evGW0 gives Ga2 Mg1 N4 Si1 in Pmn2<sub>1</sub> a calculated band gap of 5.1 eV.